Simulation summary

We ran r2SCAN on Cs₂TeO₄ (cesium tellurate) (C2/m) (remark: without LO-TO splitting) and found that its ω_max(Γ) is 788 cm^-1.
We ran PBEsol on Ho2ZnTiO6 (P21/m) (remark: without LO-TO splitting) and found that its ω_max(Γ) is 708 cm^-1.